[hybrid DFT (HSE06)] RhAsS (P213): calculated minimum vertical gap between the valence and conduction bands = 2.25 eV, calculated fundamental gap including spin–orbit effects = 1.88 eV [lab value: RhAsS (phase not stated): band gap 1.2 eV]
[hybrid DFT (HSE06)] orthorhombic Cs₂NiMoSe₄ (Fddd, No. 70): calculated minimum vertical gap between the valence and conduction bands = 1.74 eV, calculated fundamental gap including spin–orbit effects = 1.36 eV